Simulation summary

Crystal, Symmetry, Case, Theory, Remark, Result
AgCuCdSiSe4, I-4, P on Si's site, r²SCAN with HSE06 band edges, -, emission FWHM at room temperature for hole capture in charge state 0 0.29 eV
zinc-blende SiGe, "F4̄3m, no. 216", "pair made of the fluorine interstitial and a gallium substitutional on silicon, ordered alloy", HSE, Ga_Si–F_i(0) can rearrange into a lower defect; Ga_Si–F_i can rearrange into a lower defect, (0/2−) defect level above the top of the valence band 0.76 eV; (0/2−) defect level below the bottom of the conduction band 0.33 eV
KNaGdTaO₅, "P4/nmm, no. 129", "neutral vacant sodium site, under sodium-rich conditions", r²SCAN, -, formation enthalpy 4.13 eV
iron titanium sulfide FeTi₄S₈, "C2/m, no. 12", "(201̄)-oriented surface, a half-occupied layer of Fe termination above 4 S", r²SCAN, -, atom-projected moment m of the Fe atoms closest to the surface 2.92 Bohr magnetons